Calculated properties

| formula | symmetry | case | functional | remark | axial ¹⁹³Ir hyperfine coupling b (A∥ = a + 2b) [MHz] |
|---|---|---|---|---|---|
| alpha-Al$_{2}$O$_{3}$ | R$\bar{3}$c, No. 167 | Ir substitutional on Al, charge +1, spin 1/2, about C3 symmetry, nucleus: Ir with 6 O at 1.97 to 1.99 Å, part of the defect and with the most spin | PBEsol on HSE06 geometries | transition-metal guests' couplings missed their lab check; the orbital term is left out, and may be large; the isotropic part lacks core polarization | 21.6 |